Ba2BiVO6 [Cmc21, no. 36] by r2SCAN meta-GGA → density 5.56 g/cm^3, energy above the convex hull of competing phases 44 meV atom⁻¹, cohesive energy of the solid 5.45 eV atom⁻¹
La2OsO5 [I4/m, no. 87] by DFT (PBE) → density 7.43 g/cm^3, energy above the convex hull of competing phases -30 meV atom⁻¹, cohesive energy of the solid 6.66 eV atom⁻¹
TlNO2 (thallous nitrite) [Cmc21, no. 36] by r2SCAN meta-GGA → density 5.89 g/cm^3, energy above the convex hull of competing phases 142 meV atom⁻¹; vs observed: TlNO2 (Pm-3m): density 5.7 g/cm³ (298 K)
Na2Li2SrP2 [R-3m] by r2SCAN meta-GGA → density 2.38 g/cm^3, energy above the convex hull of competing phases 6 meV atom⁻¹, cohesive energy of the solid 2.81 eV atom⁻¹
La2Au2In [P4/mbm, no. 127] by DFT (PBE) → density 9.64 g/cm^3, energy above the convex hull of competing phases -23 meV atom⁻¹, cohesive energy of the solid 4.19 eV atom⁻¹, electronic DOS g(E_F) 0.74 per eV per atom
Fe3V2O8 [C2/m, no. 12] by r²SCAN+U → density 4.65 g/cm^3, energy above the convex hull of competing phases 84 meV atom⁻¹, electronic DOS g(E_F) 0.07 per eV per atom
rock-salt LaSe [Fm-3m] by DFT (PBE) → density 6.36 g/cm^3, energy above the convex hull of competing phases -230 meV atom⁻¹, cohesive energy of the solid 5.42 eV atom⁻¹, electronic DOS g(E_F) 0.68 per eV per atom; vs observed: cohesive energy 1062 kJ/mol (extrapolated to 0 K from high temperature, Knudsen effusion mass spectrometry)
Lu3InO6 [R-3, no. 148] by DFT-LDA → density 9.25 g/cm^3
RhTe3 [P21/c, no. 14] by r²SCAN+rVV10 → density 7.97 g/cm^3, energy above the convex hull of competing phases 33 meV atom⁻¹, cohesive energy of the solid 3.68 eV atom⁻¹, electronic DOS g(E_F) 0.48 per eV per atom
Tm2Tc2O7 [Fd-3m] by r2SCAN meta-GGA → density 8.27 g/cm^3, energy above the convex hull of competing phases -38 meV atom⁻¹
Zn4FeScO7 [P3m1] by r²SCAN+U → density 5.21 g/cm^3
BaTl2Pb [P4/mmm, no. 123], NSP calculation by r²SCAN+rVV10 → density 9.73 g/cm^3, cohesive energy of the solid 2.88 eV atom⁻¹, electronic DOS g(E_F) 0.65 per eV per atom